Simulation summary

Au1 Pd2 Zn6 [No. 189], neutral Pd vacancy defect, 27-atom cell, from the pure elements | BLYP (remark: doubtful: it includes the strain energy of another functional's geometry) | formation enthalpy 0.7 eV
MgCd4O5 [I-4], (100) surface, 11.8 Å film | r²SCAN | VBM depth below vacuum 5.8 eV
FeRuCoNi [Fmmm] | BEEF-vdW | magnetic moment 0.9 Bohr magnetons per atom
Ag2 In3 La3 Rh1 [No. 157] | r²SCAN | cell parameter a 7.625 Å | unit-cell parameter c 4.490 Å
Nb1 Pt5 V4 [No. 123], Au substitutional on Pt (site 3 of 3), 20% Au | GGA-PBEsol | density of states within about 0.4 eV of the Fermi energy 0.887 states/eV per atom
NbIr5 [P2/m] | BLYP | V/N 16 Å³/atom
Co1 Ir2 Zn1 [No. 119] | HSE12s | calculated energy band gap 0.0 eV
9M-BaIrO3, N substitutional on O (site 1 of 6), 1 in 18 | r²SCAN | density of states within about 0.4 eV of the Fermi energy 0.401 states/eV per atom | electron spin polarization in an energy window around EF -0.37 % | total spin moment ms of the cell 1.137 μ_B | maximum local spin moment 0.407 μ_B
Br5 Cs2 Ge1 I1 [No. 107] | r²SCAN | E_form -1.4 eV per atom
eta-Ti4Cu2O, Cd substitutional on Ti (6-fold site), 1 in 16 | r²SCAN | cell parameter a 11.43 Å | average of the 6 shortest interatomic distances from the doping site 2.527 Å | volumetric strain based on volume per atom 1.070 %
Co3 Nb5 Ni3 Ti1 [No. 44] | BEEF-vdW | density of states within about 0.4 eV of the Fermi energy 1.046 states/eV per atom
Ag1 C2 Ga1 V4 [No. 187] | r²SCAN | V/N 12 Å³/atom
ordered Mg0.5Zn0.5Se0.75Te0.25 [No. 8], Sb substitutional on Se (next to 1 Mg and 3 Zn), 1 in 12 | EV93 | total spin moment ms of the cell 0.992 μ_B | maximum local spin moment 0.239 μ_B
Hf1 S3 [No. 11], Al substitutional on Hf, 1 in 8 | r2SCAN+D3(BJ) | total spin moment ms of the cell 1 μ_B | maximum local spin moment 0.145 μ_B
Nb1 Rb3 Se3 Te1 [No. 160], neutral Nb vacancy defect, 32-atom cell, from the pure elements | r²SCAN | formation enthalpy 4.2 eV
Co4 Ir2 Ni1 Rh1 [No. 123] | r²SCAN | cell parameter a 3.724 Å | unit-cell parameter c 7.145 Å